Relaxed structures from a DFT study of one N2 molecule in amorphous ZrSiO4

They can include metastable forms, forms that only their symmetry keeps from distorting, and reference structures, such as a clean host or a free molecule. Many lattices were held, and may come from another functional. Learned potentials proposed many of the starting structures, and made any amorphous part.

A cell of the film with one added N2 (2 N, 72 O, 18 Si and 18 Zr atoms), relaxed in r2SCAN+rVV10:
110
Lattice="11.027 0.1144 0.3811 0.112 11.259 0.0168 0.3667 0.0094 11.611" pbc="T T T"
O 2.781 1.386 0.416
N 5.28 3.454 0.427
Zr 1.882 8.032 0.435
O 6.399 1.393 0.725
Zr 9.876 7.75 0.667
O 5.035 10.242 0.72
Si 8.63 4.547 0.868
Zr 10.055 1.716 0.958
O 3.841 7.024 1.028
O 2.186 3.902 1.248
N 4.653 3.433 1.341
O 0.533 6.425 1.263
O 8.074 8.419 1.391
Zr 3.437 10.958 1.401
O 0.149 8.896 1.51
O 7.222 4.873 1.645
O 9.83 3.892 1.843
O 11.079 0.376 2.134
Si 7.011 0.893 2.096
O 7.157 10.548 2.069
O 2.812 9.121 2.164
Zr 0.41 4.796 2.297
O 8.529 1.442 2.43
O 6.256 7.253 2.717
O 3.82 1.133 2.865
Si 6.468 5.642 2.868
Si 10.953 10.207 2.945
Zr 4.24 7.894 2.968
O 4.921 5.193 3.072
Zr 3.359 3.845 3.207
O 2.215 5.659 3.251
O 9.388 10.182 3.406
O 6.354 1.355 3.52
O 1.34 3.25 3.525
O 9.035 7.387 3.536
Zr 7.594 8.922 3.456
O 5.243 9.406 3.764
O 0.724 9.909 4.004
Si 4.823 1.338 4.111
O 7.426 5.328 4.154
O 10.148 5.114 4.383
Zr 8.781 0.676 4.478
Si 8.83 6.112 4.47
O 4.606 2.897 4.558
O 10.579 1.599 4.678
O 3.412 7.417 4.729
Si 0.845 2.317 4.8
Si 2.484 6.118 4.808
O 7.382 10.553 5.012
O 2.234 1.583 5.205
O 3.259 4.794 5.341
O 6.939 8.09 5.29
O 4.614 0.433 5.418
O 1.048 6.26 5.535
Zr 5.616 9.7 5.815
O 0.488 3.314 6.028
Si 11.286 10.069 5.968
O 9.76 10.615 6
O 8.852 6.375 6.08
O 8.214 1.534 6.19
O 0.29 8.537 6.355
O 1.121 10.978 6.464
Zr 4.505 3.729 6.619
O 3.673 9.8 6.64
Zr 2.794 0.368 6.701
Zr 10.321 4.959 6.706
O 6.35 3.16 6.786
Si 0.89 7.173 6.954
Zr 7.388 7.431 7.217
Si 7.8 2.67 7.283
O 8.846 3.87 7.386
O 5.471 8.173 7.359
O 2.363 7.177 7.543
Zr 8.447 10.944 7.566
O 6.283 10.99 7.589
O 3.61 2.254 7.707
O 8.216 9.007 7.888
O 4.791 4.939 8.123
O 10.855 6.319 8.075
Zr 3.664 8.476 8.347
O 7.935 1.651 8.57
O 7.085 6.1 8.654
O 2.02 9.608 8.81
O 9.956 10.974 8.823
Si 6.004 5.074 9.241
Si 5.803 11.021 9.155
O 2.557 0.723 9.274
Si 3.667 1.921 9.325
O 4.634 10.006 9.39
O 5.166 1.305 9.616
O 6.681 3.657 9.579
Si 2.01 10.626 10.024
O 7.154 10.927 10.069
O 3.247 3.172 10.251
O 3.666 7.623 10.312
Si 10.04 10.803 10.395
Zr 7.408 2.065 10.523
O 0.518 11.075 10.524
O 5.339 5.605 10.633
O 0.816 7.936 10.742
O 9.411 9.443 10.999
O 6.279 7.983 11.126
O 9.186 0.804 11.179
Si 4.951 7.074 11.174
O 0.883 2.589 11.356
O 2.667 10.069 11.405
O 8.79 3.253 11.522
Si 2.45 2.79 11.664
O 9.538 5.92 11.849
Zr 7.272 9.56 11.773

A cell of the film with one added N2 (2 N, 72 O, 18 Si and 18 Zr atoms), relaxed in r2SCAN+rVV10:
110
Lattice="10.8465 -0.001 -0.0939 0.0028 11.5066 -0.1715 -0.0939 -0.1767 11.2405" pbc="T T T"
Zr 10.588 0.565 0.031
Si 5.47 2.228 0.177
O 9.004 3.364 0.163
Si 2.299 7.458 0.337
O 9.217 8.349 0.363
O 6.58 1.1 0.488
O 6.263 6.466 0.488
O 3.614 6.658 0.78
O 7.84 10.396 0.867
O 9.007 5.75 0.991
O 9.13 1.067 1.331
Si 5.082 7.044 1.393
Si 7.652 0.452 1.513
Zr 2.902 1.222 1.498
O 1.339 7.962 1.529
O 5.133 8.66 1.495
O 4.865 2.767 1.591
O 1.99 2.985 1.551
Si 8.876 4.181 1.572
Si 8.758 9.296 1.632
Zr 0.111 6.152 1.814
O 3.593 10.858 1.817
O 0.763 0.746 1.985
O 7.451 3.905 2.226
O 10.35 4.172 2.319
O 10.08 10.111 2.256
Si 4.295 9.595 2.549
O 5.109 6.256 2.839
O 8.018 8.467 2.763
O 10.377 7.423 3.021
Si 0.041 11.421 2.998
O 7.239 0.476 3.064
Zr 5.55 4.057 3.075
O 1.595 5.694 3.115
O 3.267 8.489 3.257
Zr 1.649 3.617 3.369
Zr 1.118 8.733 3.496
O 5.27 10.125 3.702
O 1.308 10.673 3.657
O 2.835 1.848 3.807
O 3.588 4.409 3.774
O 9.995 0.797 4.093
O 5.378 2.053 4.165
Zr 3.371 6.457 4.171
O 8.579 5.703 4.27
Zr 8.886 7.666 4.436
Zr 6.127 0.143 4.691
O 8.61 3.051 4.769
O 6.342 4.432 4.806
O 10.443 9.084 4.934
Si 3.953 1.991 4.986
Si 7.91 4.506 5.123
O 1.729 7.586 5.083
Si 9.108 1.583 5.183
O 0.798 3.113 5.153
O 7.568 8.776 5.38
O 7.903 0.663 5.814
O 4.269 0.641 5.872
O 3.969 6.515 6.002
N 1.465 0.225 6.072
O 3.9 3.204 6.062
N 1.295 10.711 6.302
O 9.888 7.022 6.445
O 5.927 10.496 6.397
O 9.955 1.734 6.611
Zr 0.543 8.338 6.62
Si 0.387 2.881 6.689
O 8.038 4.883 6.688
Si 6.994 9.317 6.737
O 10.642 4.237 7.193
Si 4.441 3.429 7.574
O 6.285 8.138 7.569
O 1.453 2.243 7.691
O 8.151 10.002 7.705
O 6.069 3.515 7.781
Zr 9.396 5.644 7.815
O 2.316 8.513 7.774
Zr 4.674 0.035 7.938
Zr 3.395 6.668 7.899
Zr 8.271 0.617 8.042
O 3.81 4.742 8.196
O -0.066 9.396 8.304
O 4.047 2.055 8.375
O 6.465 0.863 8.467
O 2.714 11.343 8.466
O 1.423 6.07 8.561
O 8.39 2.77 8.946
O 5.011 9.962 8.99
Si 6.918 3.644 9.14
Si 5.7 8.508 9.069
O 9.204 7.23 9.188
O 4.66 7.301 9.303
Zr 1.709 9.814 9.343
O 7.607 5.107 9.391
Zr 2.263 1.835 9.471
Zr 9.179 9.272 9.565
O 10.355 4.607 9.707
O 9.011 -0.068 9.775
Si 1.149 5.047 9.769
O 10.751 1.986 9.919
Si 9.647 3.143 9.998
O 2.033 3.767 10.034
O 7.031 8.466 10.023
O 6.054 3.157 10.421
O 2.459 8.431 10.526
O 0.002 9.962 10.706
Zr 7.843 6.659 10.774
O 1.712 0.403 10.942
O 3.967 1.402 10.891
O 1.159 6.027 11.132

A cell of the film with one added N2 (2 N, 72 O, 18 Si and 18 Zr atoms), relaxed in r2SCAN+rVV10:
110
Lattice="10.8465 -0.001 -0.0939 0.0028 11.5066 -0.1715 -0.0939 -0.1767 11.2405" pbc="T T T"
Zr 10.578 0.527 -0.046
Si 5.424 2.164 0.119
O 9.03 3.367 0.142
Si 2.276 7.548 0.315
O 6.528 1.032 0.431
O 6.231 6.474 0.441
O 9.154 8.4 0.36
O 3.562 6.688 0.743
O 9.004 5.785 0.945
O 7.666 10.35 1.079
O 9.087 0.97 1.194
Si 5.038 7.034 1.344
Zr 2.857 1.165 1.434
Si 7.593 0.451 1.507
O 4.812 2.698 1.533
O 1.906 2.894 1.494
Si 8.872 4.22 1.529
O 5.095 8.645 1.489
O 1.353 8.014 1.56
Si 8.703 9.271 1.695
Zr 0.125 6.211 1.782
O 0.769 0.566 1.933
O 3.543 10.834 1.859
O 7.429 3.927 2.142
O 10.341 4.218 2.284
O 10.009 10.097 2.343
Si 4.306 9.591 2.568
O 5.09 6.208 2.763
O 8.056 8.358 2.828
O 7.205 0.723 3.042
Zr 5.523 4.01 2.982
O 1.645 5.67 2.976
Si 0.01 11.411 3.031
O 10.445 7.402 3.087
Zr 1.594 3.622 3.305
O 3.305 8.507 3.351
Zr 1.173 8.706 3.631
O 5.361 10.169 3.626
O 3.572 4.356 3.732
O 2.719 1.841 3.818
O 1.153 10.675 3.901
O 9.936 0.952 3.957
O 5.258 2.082 4.097
O 8.521 5.711 4.182
Zr 3.448 6.387 4.173
Zr 8.916 7.581 4.519
Zr 6.096 0.245 4.641
O 8.69 3.19 4.628
N 8.381 10.331 4.648
O 6.297 4.397 4.72
Si 3.861 2.023 4.963
Si 7.853 4.528 5.045
Si 9.074 1.724 5.103
O 0.793 3.25 5.139
O 1.825 7.361 5.107
O 10.641 8.805 5.146
N 9.192 10.514 5.396
O 7.402 8.236 5.629
O 4.247 0.67 5.837
O 7.73 1.062 5.815
O 4.184 6.511 5.954
O 3.863 3.233 6.052
O 5.947 10.475 6.321
O 9.874 6.775 6.443
O 9.968 1.731 6.496
Si 0.382 2.866 6.646
O 7.946 4.835 6.622
Zr 0.687 7.883 6.766
Si 6.806 9.159 6.763
O 10.592 4.142 7.283
Si 4.439 3.448 7.55
O 1.477 2.173 7.573
O 5.865 8.181 7.654
O 2.46 8.503 7.737
O 7.997 9.874 7.698
O 6.065 3.471 7.765
Zr 9.267 5.514 7.831
Zr 4.599 0.051 7.884
Zr 3.662 6.754 7.862
Zr 8.169 0.565 7.958
O 3.889 4.807 8.177
O -0.015 9.243 8.196
O 4.021 2.076 8.347
O 1.437 6.159 8.414
O 2.632 -0.133 8.477
O 6.405 0.83 8.478
O 8.387 2.767 8.926
Si 6.897 3.606 9.134
O 9.136 7.193 9.14
O 4.904 10.079 9.106
Si 5.572 8.619 9.237
Zr 1.706 9.838 9.248
Zr 2.208 1.861 9.4
O 7.545 5.09 9.384
Zr 9.185 9.228 9.444
O 4.591 7.374 9.541
O 9.033 -0.097 9.639
O 10.343 4.652 9.709
Si 1.136 5.146 9.656
O 2 3.836 9.881
O -0.079 2 9.977
Si 9.664 3.157 9.969
O 7.012 8.527 10.002
O 6.027 3.114 10.404
O 2.434 8.567 10.554
O -0.029 9.937 10.592
O 1.697 0.355 10.843
O 3.915 1.366 10.819
Zr 7.811 6.686 10.762
O 1.137 6.146 11.018

A cell of the film with one added N2 (2 N, 72 O, 18 Si and 18 Zr atoms), relaxed in r2SCAN+rVV10:
110
Lattice="10.8465 -0.001 -0.0939 0.0028 11.5066 -0.1715 -0.0939 -0.1767 11.2405" pbc="T T T"
O 1.197 6.247 -0.099
Zr 10.644 0.594 0.043
Si 5.504 2.242 0.149
O 8.978 3.427 0.173
Si 2.266 7.505 0.285
O 6.275 6.526 0.381
O 9.265 8.427 0.366
O 6.649 1.15 0.46
O 3.602 6.681 0.601
O 7.883 10.456 0.938
O 9.009 5.825 1.004
O 9.194 1.128 1.331
Si 5.048 7.024 1.272
Si 7.71 0.528 1.518
Zr 2.949 1.248 1.475
O 1.994 2.986 1.535
O 1.378 8.029 1.523
O 5.115 8.632 1.482
O 4.875 2.738 1.574
Si 8.876 4.253 1.576
Si 8.817 9.348 1.66
Zr 0.11 6.229 1.843
O 3.597 10.865 1.799
O 0.835 0.703 2.012
O 7.447 3.961 2.213
O 10.361 4.229 2.299
O 10.149 10.145 2.323
Si 4.319 9.611 2.526
O 5.012 6.145 2.653
O 8.066 8.473 2.755
O 7.268 0.607 3.06
Zr 5.542 4.055 3.051
O 1.624 5.708 3.07
O 10.437 7.517 3.07
Si 0.092 -0.029 3.254
Zr 1.65 3.631 3.35
O 3.279 8.543 3.267
Zr 1.18 8.845 3.523
O 5.34 10.166 3.633
O 2.849 1.879 3.804
O 3.577 4.408 3.799
O 1.307 10.781 3.885
O 9.981 0.877 4.081
O 5.391 2.122 4.18
O 8.729 5.736 4.238
Zr 3.34 6.452 4.173
Zr 8.938 7.739 4.454
Zr 6.16 0.199 4.668
O 8.624 3.107 4.738
O 6.397 4.574 4.723
N 5.476 7.538 4.707
N 6.546 7.294 4.865
Si 3.957 2.038 4.989
O 1.74 7.568 5.029
O 10.559 9.116 5.011
O 0.803 3.147 5.143
Si 7.969 4.577 5.067
Si 9.104 1.645 5.185
O 7.915 9.258 5.319
O 4.283 0.671 5.841
O 7.884 0.769 5.838
O 3.915 3.242 6.08
O 3.768 6.33 6.075
O 9.846 7.032 6.44
O 5.97 10.554 6.352
O 9.957 1.787 6.611
O 8.051 4.925 6.646
Zr 0.576 8.247 6.623
Si 0.407 2.904 6.681
Si 7.171 9.515 6.681
O 10.668 4.259 7.212
O 6.531 8.24 7.444
O 1.481 2.221 7.641
Si 4.45 3.468 7.591
O 2.358 8.542 7.694
O 8.232 10.166 7.746
O 6.076 3.592 7.783
Zr 9.385 5.649 7.823
Zr 4.696 0.074 7.883
Zr 3.37 6.651 7.963
Zr 8.321 0.746 8.083
O -0.013 9.468 8.205
O 3.797 4.732 8.291
O 6.487 0.912 8.435
O 4.077 2.079 8.37
O 2.719 -0.127 8.554
O 1.381 6.119 8.58
Si 5.834 8.55 8.923
O 5.064 9.964 8.871
O 8.388 2.849 8.957
Si 6.915 3.728 9.147
O 4.832 7.316 9.132
O 9.268 7.279 9.175
Zr 1.743 9.853 9.244
Zr 2.287 1.875 9.436
O 7.617 5.188 9.369
Zr 9.245 9.341 9.516
O 10.323 4.651 9.718
O 9.038 -0.006 9.827
Si 1.107 5.084 9.785
O 10.74 2.028 9.927
Si 9.641 3.183 10.025
O 1.985 3.795 10.024
O 7.112 8.553 9.954
O 6.059 3.217 10.423
O 2.442 8.406 10.405
O 0.067 10 10.644
Zr 7.89 6.749 10.76
O 1.751 0.466 10.918
O 4.012 1.405 10.853

A cell of the film with one added N2 (2 N, 72 O, 18 Si and 18 Zr atoms), relaxed in r2SCAN+rVV10:
110
Lattice="10.8453 0.2097 0.1719 0.2125 11.2093 -0.0007 0.1742 0.0019 11.5786" pbc="T T T"
O 3.551 1.12 0.223
Zr 4.033 7.807 0.316
O 9.506 1.001 0.419
O 3.203 9.603 0.45
Zr 10.682 5.225 0.728
Zr 7.154 10.298 0.748
O 1.176 0.312 0.888
Si 2.965 11.136 0.95
O 5.942 8.783 0.962
O 6.785 1.114 1.12
O 10.247 7.201 1.062
Si 10.497 0.356 1.534
O 10.292 9.986 1.462
O 1.419 4.975 1.707
O 7.721 5.507 1.953
Zr 6.583 7.157 1.989
Si 10.022 8.478 2
O 4.923 2.468 2.059
O 4.559 6.881 2.166
O 8.406 8.566 2.407
O 3.448 11.038 2.503
O 9.976 4.513 2.616
O 6.723 10.52 2.887
O 10.198 1.038 2.961
Si 8.41 4.534 3.027
Zr 6.447 1.346 3.084
O 7.597 3.116 3.23
Si 4.299 3.25 3.328
O 10.997 8.371 3.313
O 2.713 3.195 3.474
Zr 1.139 4.413 3.56
O 4.993 4.689 3.664
Si 3.267 10.139 3.829
O 3.691 8.611 3.861
O 6.39 7.679 4.092
O 1.672 10.152 4.248
Zr 4.302 6.719 4.271
Zr 7.976 9.778 4.322
O 2.447 5.796 4.413
Si 0.434 9.135 4.417
O 7.801 0.647 4.53
O 5.201 2.391 4.501
O 8.217 5.097 4.578
O 10.708 3.172 4.759
O 9.985 10.327 4.783
O 4.162 11.06 4.842
Zr 9.688 1.333 4.922
Zr 6.514 3.896 5.195
O 10.706 5.979 5.272
O 8.907 8.046 5.366
O 0.577 8.094 5.686
O 5.81 5.675 5.759
O 8.325 2.868 5.89
O 2.406 1.806 5.959
Zr 9.734 4.282 6.148
Zr 7.042 7.233 6.056
O 7.113 9.736 6.135
Si 3.431 0.553 6.182
Si 10.036 7.219 6.205
O 3.641 7.158 6.274
Zr 1.82 6.289 6.376
O 1.284 4.2 6.481
O 10.408 1.149 6.857
O 8.694 6.181 6.922
O 4.659 1.133 7.047
O 2.865 10.585 6.956
Si 2.093 2.94 7.092
O 6.147 3.33 7.186
O 7.567 0.801 7.622
O 6.045 7.662 7.615
Si 7.418 10.432 7.604
O 3.53 3.401 7.714
O 10.796 6.916 7.705
Si 4.882 2.517 7.855
O 9.297 3.907 8.105
O 8.728 9.679 8.22
O 1.218 2.267 8.269
O 2.425 6.09 8.285
Si 10.976 1.26 8.363
Zr 4.283 7.211 8.367
O 6.071 10.223 8.438
Zr 7.716 2.55 8.495
Si 2.501 10.24 8.489
O 2.503 8.627 8.606
O 1.08 10.948 8.796
Zr 9.095 5.788 9.075
O 5.55 2.199 9.281
O 9.784 1.668 9.416
O 4.933 5.685 9.414
O 3.703 10.832 9.414
Zr 1.23 7.187 9.588
O 8.414 7.527 9.601
O 7.411 4.868 9.732
Si 9.125 8.985 9.653
Si 5.149 10.148 9.74
O 10.711 8.821 9.851
O 4.877 8.544 9.993
O 10.735 5.889 10.278
O 7.745 2.235 10.54
N 2.796 3.4 10.489
Si 6.014 5.243 10.547
N 1.889 3.893 10.899
O 8.534 9.816 10.893
O 5.938 10.939 10.919
Si 9.329 2.167 10.957
O 2.586 7.015 11.033
O 9.917 3.577 11.449
O 5.521 3.948 11.37
Zr 5.505 1.986 11.464
O 6.094 6.491 11.592

A cell of the film with one added N2 (2 N, 72 O, 18 Si and 18 Zr atoms), relaxed in r2SCAN+rVV10:
110
Lattice="10.8453 0.2097 0.1719 0.2125 11.2093 -0.0007 0.1742 0.0019 11.5786" pbc="T T T"
O 3.522 1.184 0.17
O 3.155 9.695 0.19
Zr 3.968 7.873 0.264
O 9.415 0.996 0.621
O 1.158 0.416 0.794
Zr 10.413 5.236 0.829
Zr 7.087 10.244 0.787
Si 2.93 11.167 0.832
O 5.784 8.794 0.992
O 6.739 1.046 1.137
O 10.259 7.231 1.282
O 10.492 9.922 1.297
O 1.274 4.72 1.517
Si 10.551 0.306 1.554
O 7.869 5.546 1.752
Zr 6.516 7.114 1.891
N 2.173 7.711 1.901
Si 9.839 8.606 1.944
O 4.956 2.461 2.032
O 4.529 6.815 2.121
O 8.205 8.68 2.064
O 3.371 10.914 2.381
N 1.448 7.237 2.599
O 9.918 4.549 2.797
Si 8.318 4.627 3.018
O 6.744 10.515 3.004
O 10.335 0.789 3.075
Zr 6.47 1.339 3.087
O 7.548 3.187 3.188
Si 4.331 3.245 3.294
O 2.746 3.143 3.414
Zr 1.148 4.321 3.474
O 10.207 8.891 3.546
O 5.025 4.684 3.602
Si 3.257 10.112 3.773
O 3.805 8.627 3.876
O 6.369 7.535 4.031
O 1.652 10.001 4.172
Zr 4.325 6.682 4.25
O 7.953 0.726 4.427
O 7.92 5.31 4.45
O 2.465 5.663 4.415
Zr 8.136 9.859 4.377
O 5.22 2.393 4.484
Si 0.315 9.249 4.615
O 10.91 3.123 4.749
O 4.061 11.178 4.716
Zr 9.791 1.387 4.968
Zr 6.541 3.882 5.18
O 10.695 5.85 5.336
O 10.088 10.517 5.397
O 8.866 8.033 5.535
O 0.557 7.971 5.612
O 8.466 2.992 5.755
O 5.666 5.563 5.823
Zr 7.044 7.036 5.938
O 2.398 1.786 6.129
O 7.211 9.964 6.084
Si 3.458 0.546 6.155
Si 9.998 7.099 6.242
O 3.588 7.176 6.201
Zr 1.83 6.248 6.341
Zr 9.995 4.112 6.354
O 1.327 4.151 6.658
O 8.707 6.004 6.913
O 2.965 10.488 6.86
O 4.733 1.11 6.972
O 10.46 1.684 6.993
O 6.269 3.267 7.193
Si 2.186 2.927 7.281
O 6.013 7.738 7.382
Si 7.499 10.499 7.61
O 7.705 0.857 7.664
O 10.777 6.869 7.734
Si 4.986 2.462 7.831
O 3.66 3.386 7.772
O 2.455 6.094 8.237
O 8.766 9.706 8.25
Si 0.204 1.198 8.315
O 9.338 3.866 8.265
Zr 4.304 7.244 8.275
Si 2.515 10.223 8.394
O 6.14 10.275 8.425
O 1.379 2.31 8.543
Zr 7.751 2.562 8.625
O 2.468 8.62 8.566
O 1.085 10.959 8.6
Zr 9.07 5.797 9.102
O 5.614 2.123 9.271
O 5.011 5.719 9.267
O 3.718 10.851 9.296
Zr 1.222 7.138 9.545
O 9.867 1.633 9.595
O 8.373 7.542 9.588
Si 9.114 8.993 9.679
Si 5.156 10.168 9.684
O 7.411 4.832 9.761
O 4.888 8.554 9.904
O 10.696 8.777 9.889
O 10.68 5.891 10.364
Si 5.966 5.237 10.485
O 7.748 2.204 10.639
O 2.632 6.977 10.915
O 8.501 9.813 10.923
O 5.898 10.929 10.911
Si 9.318 2.121 11.09
O 5.42 3.942 11.271
Zr 5.488 1.975 11.463
O 6.041 6.49 11.53
O 9.886 3.535 11.564

A cell of the film with one added N2 (2 N, 72 O, 18 Si and 18 Zr atoms), relaxed in r2SCAN+rVV10:
110
Lattice="10.8453 0.2097 0.1719 0.2125 11.2093 -0.0007 0.1742 0.0019 11.5786" pbc="T T T"
O 3.672 1.134 0.22
Zr 3.92 7.884 0.241
O 3.16 9.711 0.413
O 1.212 0.645 0.699
O 9.454 0.944 0.669
Zr 10.368 5.349 0.838
Si 2.927 11.254 0.896
Zr 7.15 10.075 0.966
O 5.989 8.509 1.13
O 6.788 0.939 1.193
O 10.272 7.399 1.221
O 1.239 4.897 1.501
Si 10.683 0.481 1.633
O 7.899 5.49 1.673
O 10.88 10.074 1.677
O 5.079 2.583 1.939
Zr 6.183 6.634 1.92
O 4.097 6.966 2.042
Si 10.187 8.693 2.153
O 8.624 9.134 2.456
O 3.112 11.13 2.503
O 9.938 4.569 2.808
Si 8.344 4.622 2.99
O 10.501 1.134 3.085
Zr 6.41 1.366 3.089
Si 4.452 3.519 3.101
O 5.159 5.002 3.15
O 6.564 10.538 3.1
O 7.583 3.197 3.201
O 2.874 3.411 3.27
Zr 1.144 4.403 3.423
O 10.986 8.453 3.567
O 3.685 8.786 3.826
O 6.183 7.526 3.92
Si 3.182 10.286 3.86
Zr 4.127 6.892 4.168
O 2.355 5.83 4.342
O 7.961 0.833 4.371
O 5.224 2.713 4.393
O 7.871 5.396 4.35
Zr 8.039 9.959 4.401
O 0.168 2.971 4.624
O 1.696 10.174 4.575
O 3.965 0.078 4.697
Si 0.413 9.197 4.682
Zr 9.837 1.483 4.939
O 10.039 10.474 5.089
Zr 6.684 3.902 5.223
O 10.66 5.867 5.222
O 8.828 8.037 5.338
O 8.591 3.128 5.741
O 5.618 5.518 5.714
Zr 6.949 7.045 5.787
O 0.443 8.035 5.881
Si 9.913 7.075 6.148
O 7.157 10.076 6.138
Si 3.65 0.583 6.181
O 2.498 1.731 6.241
O 3.516 7.248 6.169
Zr 1.789 6.26 6.315
Zr 10.162 4.178 6.441
O 1.518 4.158 6.579
O 4.957 1.249 6.843
O 8.583 6.131 6.859
O 3.345 10.464 6.931
O 10.468 1.807 7.003
O 5.935 7.81 7.228
Si 2.315 2.951 7.306
O 6.411 3.373 7.268
O 10.754 6.447 7.583
O 7.752 0.913 7.721
Si 7.375 10.61 7.659
Si 5.139 2.513 7.843
O 3.777 3.382 7.839
O 2.45 6.129 8.241
Zr 4.312 7.295 8.214
Si 0.267 1.297 8.294
O 9.38 3.993 8.308
Si 2.602 10.245 8.348
O 1.189 11.049 8.325
O 8.481 9.699 8.41
O 5.967 10.428 8.408
O 2.412 8.647 8.518
O 1.417 2.425 8.551
Zr 7.87 2.638 8.706
O 5.05 5.739 9.138
Zr 9.076 5.976 9.074
O 5.726 2.046 9.261
O 10.156 8.068 9.4
Zr 1.216 7.052 9.545
O 3.64 10.843 9.461
O 9.973 1.683 9.635
O 7.795 7.413 9.647
O 7.437 4.795 9.743
Si 8.715 8.756 9.702
Si 5.128 10.184 9.747
O 4.858 8.563 9.888
Si 5.941 5.172 10.367
O 10.708 5.785 10.371
N 0.445 10.219 10.54
N 0.872 9.196 10.574
O 7.839 2.195 10.706
O 2.577 6.984 10.953
O 5.983 10.779 10.987
O 5.394 3.85 11.107
O 8.594 9.539 11.105
Si 9.411 2.122 11.167
Zr 5.621 1.915 11.44
O 5.809 6.316 11.543
O 9.964 3.512 11.695

A cell of the film with one added N2 (2 N, 72 O, 18 Si and 18 Zr atoms), relaxed in r2SCAN+rVV10:
110
Lattice="10.8453 0.2097 0.1719 0.2125 11.2093 -0.0007 0.1742 0.0019 11.5786" pbc="T T T"
O 3.648 1.069 0.199
Zr 3.885 7.807 0.265
O 3.189 9.635 0.431
O 9.473 0.896 0.56
O 1.214 0.514 0.679
Zr 10.243 5.289 0.837
Si 2.933 11.176 0.891
Zr 7.097 9.993 0.977
O 6.785 0.849 1.225
O 10.056 7.277 1.199
O 5.969 8.389 1.158
O 10.826 9.902 1.333
Si 10.651 0.308 1.502
O 1.122 4.96 1.548
O 7.85 5.349 1.696
O 5.036 2.46 1.943
Zr 6.144 6.525 1.919
O 4.083 6.812 2.049
Si 10.126 8.632 2.031
O 8.604 9.129 2.436
O 3.187 11.076 2.498
O 9.883 4.4 2.786
O 10.419 0.855 3.005
Si 8.293 4.464 3
Zr 6.328 1.223 3.114
Si 4.396 3.399 3.09
O 6.467 10.408 3.119
O 7.505 3.057 3.214
O 2.808 3.328 3.18
O 5.139 4.862 3.192
Zr 1.105 4.331 3.413
O 10.982 8.427 3.417
O 3.628 8.664 3.789
Si 3.17 10.183 3.831
O 6.171 7.399 3.947
Zr 4.096 6.776 4.187
O 7.894 0.683 4.373
O 5.12 2.572 4.399
O 7.878 5.224 4.392
O 2.336 5.699 4.388
Zr 7.973 9.822 4.392
O 1.653 10.118 4.475
Si 0.395 9.11 4.574
O 10.933 3.058 4.756
O 4.144 11.117 4.757
Zr 9.801 1.296 4.881
O 9.985 10.325 5.033
Zr 6.592 3.761 5.207
O 10.645 5.807 5.313
O 8.795 7.922 5.353
O 8.494 2.914 5.736
O 5.581 5.399 5.721
Zr 6.94 6.895 5.81
O 0.464 7.959 5.758
O 2.452 1.74 6.079
Si 3.511 0.505 6.181
Si 9.9 7.047 6.201
O 3.494 7.167 6.175
O 7.171 9.89 6.178
Zr 10.012 4.059 6.316
Zr 1.738 6.207 6.358
O 1.351 4.098 6.627
O 4.813 1.09 6.924
O 10.431 1.426 6.925
O 8.606 5.958 6.853
O 3.055 10.482 6.966
Si 2.201 2.86 7.239
O 6.299 3.228 7.236
O 5.954 7.62 7.29
O 7.675 0.79 7.689
O 10.665 6.729 7.72
Si 7.444 10.438 7.681
O 3.659 3.281 7.815
Si 5.018 2.401 7.852
O 9.345 3.806 8.216
O 2.403 6.061 8.236
Zr 4.267 7.188 8.231
Si 0.175 1.072 8.261
O 1.329 2.211 8.433
O 8.691 9.674 8.388
Si 2.53 10.164 8.463
O 6.067 10.22 8.47
Zr 7.782 2.484 8.646
O 2.462 8.556 8.588
O 1.085 10.872 8.646
Zr 9.017 5.742 9.051
O 4.958 5.613 9.169
O 5.646 1.976 9.267
O 3.694 10.746 9.448
O 9.85 1.593 9.549
Zr 1.166 7.075 9.572
O 8.305 7.456 9.623
O 7.358 4.728 9.707
Si 9.06 8.897 9.775
Si 5.149 10.053 9.767
O 4.864 8.435 9.926
O 10.654 8.702 9.87
O 10.602 5.836 10.345
Si 5.873 5.065 10.382
N 2.61 4.038 10.556
O 7.764 2.1 10.667
N 2.046 3.193 11.01
O 2.469 7.017 11.03
O 5.938 10.697 11.023
Si 9.351 2.06 11.086
O 8.53 9.626 11.109
O 5.389 3.754 11.166
Zr 5.613 1.808 11.454
O 5.811 6.237 11.524
O 9.853 3.496 11.558
